First-principles data

compound	space group	case	theory	result
C	Fd-3m	-3% biaxial strain in the (001) plane, other dimensions held	GGA-PBEsol	mean distance to the closest neighbouring atom 1.509 Å; shortest C–neighbor distance in the first coordination shell 1.509 Å; longest C–X distance (X = first-shell neighbor) 1.509 Å
WNbSi4	C2/m	+2.25% biaxial strain in the (100) plane, other dimensions held	GGA-PBE	mean distance to the closest neighbouring atom 2.666 Å; shortest Si–neighbor distance in the first coordination shell 2.654 Å; longest Si–X distance (X = first-shell neighbor) 2.768 Å
AgLi7O4	Cm	on the lattice of NaLi7O4	GGA-PBEsol	mean distance to the closest neighbouring atom 1.937 Å; ⟨d⟩ from the Ag site to its 10 NNs 2.413 Å
low cristobalite (SiO2)	-	+2% biaxial strain in the (100) plane, other dimensions held	GGA-PBEsol	mean distance to the closest neighbouring atom 1.619 Å; shortest O–neighbor distance in the first coordination shell 1.618 Å; longest O–X distance (X = first-shell neighbor) 1.620 Å
HfSiSe	P4/nmm	on the lattice of HfSiS	GGA-PBEsol	mean distance to the closest neighbouring atom 2.597 Å; ⟨d⟩ from the Se site to its 5 NNs 2.691 Å
Ga3SbTe6	-	two-dimensional structure	GGA-PBEsol	mean distance to the closest neighbouring atom 2.658 Å; thickness between the outermost atoms 7.992 Å; lattice parameter a 4.132 Å; unit cell dimension b 6.859 Å; ⟨d⟩ from the Ga site to its 6 NNs 2.957 Å
GaAl3S6	R3	+1.6% biaxial strain in the (0001) plane, other dimensions held	GGA-PBE	mean distance to the closest neighbouring atom 2.425 Å; shortest S–neighbor distance in the first coordination shell 2.416 Å; longest S–X distance (X = first-shell neighbor) 2.603 Å
NiIr2HfSi4	Pm	+1.6% biaxial strain in the (010) plane, other dimensions held	GGA-PBE	mean distance to the closest neighbouring atom 2.409 Å; shortest Hf–neighbor distance in the first coordination shell 2.662 Å; longest Hf–X distance (X = first-shell neighbor) 3.207 Å